{"compound": "ZnCa2P2", "space_group": "Cmc21", "system": "hole transport", "method": "r²SCAN + SOC", "highest power factor over relaxation time (with a coefficient of at least 100 microvolt per K, 300 K) [×10¹⁰ W/(m K² s)]": 5.8}
{"compound": "AgC2O2", "space_group": "P21/c", "method": "r²SCAN + SOC", "undoped Seebeck coefficient with scattering by density of states (900 K) [μV/K]": -914}
{"compound": "potassium hexachlorocadmate", "space_group": "R-3c", "system": "temperature: 300 K", "method": "r²SCAN+rVV10", "lattice thermal conductivity [W/(m K)]": 0.68, "isotopically pure lattice thermal conductivity [W/(m K)]": 0.68, "lattice thermal conductivity in 100 nm grains [W/(m K)]": 0.63, "lattice thermal diffusivity [mm²/s]": 0.47, "isochoric heat capacity [MJ/(m³ K)]": 1.44, "heat capacity weighted anharmonic linewidth percent of frequency": 6.3}
{"compound": "Cu2ZnSnTe3Se", "space_group": "Cm", "system": "at 300 K", "method": "r²SCAN+rVV10", "lattice thermal conductivity [W/(m K)]": 7.9, "isotopically pure lattice thermal conductivity [W/(m K)]": 8.0, "lattice thermal conductivity in 100 nm grains [W/(m K)]": 3.7, "lattice thermal diffusivity [mm²/s]": 5.3, "isochoric heat capacity [MJ/(m³ K)]": 1.49, "heat capacity weighted anharmonic linewidth percent of frequency": 1.6}
{"compound": "CuYCaTe2Se", "space_group": "Cmcm", "system": "hole transport", "method": "r²SCAN + SOC", "remark": "The undoped crystal's own electrons and holes change the coefficient by 10 μV/K or more up to 10¹⁹ per cm³ at 900 K, and the second set's often at heavier doping and lower temperature too. Those values hang on the gap, and on giving electrons and holes the same relaxation time. r2SCAN usually makes a gap too narrow. HSE06 gives these bands a gap of 1.01 eV", "highest power factor over relaxation time (300 K) [×10¹⁰ W/(m K² s)]": 4.6, "highest power factor over relaxation time (600 K) [×10¹⁰ W/(m K² s)]": 14, "highest power factor over relaxation time (900 K) [×10¹⁰ W/(m K² s)]": 24}
{"compound": "ordered HgTe0.75S0.25", "space_group": "P-4m2", "method": "r²SCAN + SOC", "remark": "The undoped crystal's own electrons and holes change the coefficient by 10 μV/K or more up to 10¹⁹ per cm³ at 300 K, up to 10²⁰ at 600 K and up to 10²⁰ at 900 K, and the second set's often at heavier doping and lower temperature too. Those values, of which some even have their sign reversed, hang on the gap, and on giving electrons and holes the same relaxation time. r2SCAN usually makes a gap too narrow. HSE06 gives these bands a gap of 0.02 eV", "undoped Seebeck coefficient (a, 300 K) [μV/K]": -74, "undoped Seebeck coefficient (a, 600 K) [μV/K]": -51, "undoped Seebeck coefficient (a, 900 K) [μV/K]": -42, "undoped Seebeck coefficient (c, 300 K) [μV/K]": -13, "undoped Seebeck coefficient (c, 600 K) [μV/K]": -73, "undoped Seebeck coefficient (c, 900 K) [μV/K]": -98}
{"compound": "vanadium(V) oxide", "space_group": "Cmcm", "system": "hole transport", "method": "r²SCAN + SOC", "remark": "The holes are so heavy that they may hop rather than move in bands, which the calculation assumes", "Seebeck coefficient at 600 K (doping 1e+18 per cm³) [μV/K]": 852, "Seebeck coefficient at 600 K (doping 1e+19 per cm³) [μV/K]": 653, "Seebeck coefficient at 600 K (doping 1e+20 per cm³) [μV/K]": 455, "Seebeck coefficient at 600 K (doping 1e+21 per cm³) [μV/K]": 255}
{"compound": "CaFeSnP3O12", "space_group": "R3c", "method": "r²SCAN+U and HSE06", "strongest infrared line [cm-1]": 972, "strongest infrared line's intensity [km/mol]": 2920, "total infrared intensity [km/mol]": 16379, "highest polar longitudinal frequency [cm-1]": 1267}